Simulation summary

Formula; Symmetry; System; Theory; Density of electronic states g(E) within roughly 0.4 eV on either side of the Fermi level [states/eV per atom]
AlGaPdRu; F-43m; -; r2SCAN; 0.360
Bi2Pd3S2; I213; neutral Bi_i center, supercell size: 28 atoms; HSE06; 0.274
Sc7Y7Te2Se12; P1; dopants close together; PBEsol; 0.554
ZrHf2C3; P-3m1; -; r2SCAN; 0.132